Calculated properties

compound	system	theory	remark	result
tetragonal (P42/nmc) Hf₀.₅Zr₀.₅O₂:Co with Co at a cation-site fraction of 3.12% and compensating V_O at an O-site fraction of 1.56%	no applied stress, one SQS realization with cell contents Zr₁₆Hf₁₅CoO₆₃	r2SCAN+rVV10	-	effective coordination of O atoms 3.3; average first-shell bond length of O 2.143 Å
a-InGaZnO (In:Ga:Zn = 4:2:3)	O atom (bonded to 4 In; 2.84 Å from the defect) at an O vacancy (charge 0; the missing O was bonded to 3 In; nearest metals In at 1.5 Å, In at 2.1 Å, In at 2.5 Å, Zn at 2.8 Å and Zn at 3.3 Å)	DFT (r2SCAN)	such values missed their lab check; a learned potential made the glass	¹⁷O quadrupolar coupling constant C_Q -3.05 MHz; quadrupolar asymmetry 0.67